Simulation summary

crystal	system	theory	remark	result
gas-phase protolysis PtH(MeCp)(CH3)2 + H2 → PtH2(MeCp)(CH3) + CH4	-	PW6B95-D3(BJ)//ωB97X-D3(BJ)	the same calculation in ωB97M-V missed its lab check on transition metals' reaction enthalpies	reaction enthalpy at 298 K -78.6 kJ/mol
hafnon (hafnium silicate)	V_O-V_O complex, charge -2, atom: Si with 3 O at 1.71 to 1.73 Å, 1.3 Å from the defect	r²SCAN	the vacancy's electrons may be shared out unevenly	Bader charge of Si (ground state) 1.67 e; change in the Bader charge of Si (from the perfect crystal) -1.52 e